Mg3HgZn2Te6 in P3m1 by HSE -> calculated largest gap near EF 1.527 eV, calculated occupied-unoccupied gap 1.527 eV
RbNaCdO2 in C2/c, (001) facet, d_slab = 4.8 Å by HSE -> E_surf 0.38 J/m^2
Ba2IrAl in R3m by BLYP -> mean density of states in a window of roughly ±0.4 eV centred on EF 0.835 states/eV per atom
Sc4Ag2ZnGa in R-3m, (11-20) facet, d_slab = 4.7 Å by r²SCAN+SOC -> calculated band gap 0.00 eV
inverse perovskite Ba3SiO by PET-OMat-S (machine-learned potential) -> V/N 31.8 Å³/atom
Mg2AgInTe4 in I-42m by AM05 -> calculated largest gap near EF 1.151 eV, calculated occupied-unoccupied gap 1.151 eV
Y3RhPd2In2Sn in Amm2, (010) surface, 6.6 Å film by GGA-PBEsol -> E_surf 1.50 J/m^2
GaBAs2 in P3m1 by BEEF-vdW -> calculated occupied-unoccupied gap 0.194 eV